{"formula": "IGZO", "case": "lattice O atom given an initial recoil energy, layered, ordered Ga/Zn sites, lattice constants b < a < c, 2 Ga + 2 Zn neighbours, 182 atoms, T = 0 K, PKA direction [0.39 -1 -0.17], 62° from the nearest bond direction, impact parameter 0.5 Å on the O atom 4.2 Å along the path", "xc": "r2SCAN molecular dynamics", "greatest kinetic energy of any other atom (after a recoil of 11.9 eV) [eV]": 0.8, "greatest kinetic energy of any other atom (after a recoil of 13.1 eV) [eV]": 0.6}